r2SCAN predicts that Sc3AlN4 [C2/m] ((001) biaxial strain, ε = +0.75%) has a volume of 10.8 Å³ per atom.
rVV10 gives VSn2S5Se [P3m1] (with the lattice vectors of ZrSn2S5Se) a density of states within about 0.2 eV of the Fermi level of 0.427 states/eV per atom, a spin polarisation near the Fermi level of 87.36 % and a largest spin moment on one atom of 1.310 μB.
PBEsol gives In3AlAs4 [P3m1] ((0001) biaxial strain, ε = +0.75%) a lowest optical phonon at the zone centre (negative if imaginary) of 35.63 cm⁻¹.
HSE06 gives RbCdAs [P4/nmm] a theoretical smallest direct gap of 0.862 eV.
r2SCAN gives LaCN2Br [P21/m] a lowest optical phonon at the zone centre (negative if imaginary) of 76.17 cm⁻¹, a mean electronic relative permittivity of 4.717 and a long-wavelength refractive index (mean over directions) of 2.172.
r2SCAN predicts that In3GaN2As2 [Cmm2] (remark: without LO-TO splitting) has a highest zone-center phonon frequency of 457 cm⁻¹.
r2SCAN predicts that ZrSeHCl [R3m] has a theoretical band gap of 2.16 eV.
SOGGA predicts that Mg5TiSn2 [C222] (with the lattice vectors of Mg5TiAl2) has a net magnetic moment of 0.13 μB per atom.
PBEsol predicts that LiZrIrSn [F-43m] has a volume of 16.5 Å³ per atom.
PET-MAD-S 1.6 (machine-learned potential) predicts that La6Al3GaGe2 [C2] has a bulk modulus of 53 GPa.
LDA gives BaMgAg [P-6m2] a density of states within about 0.2 eV of the Fermi level of 0.661 states/eV per atom and a mean Fermi velocity of 5.240 10⁵ m/s.
LDA predicts that InGaSTe2 [Cc] (-1.5% biaxial (001) strain at constant perpendicular cell length) has a theoretical smallest direct gap of 0.964 eV.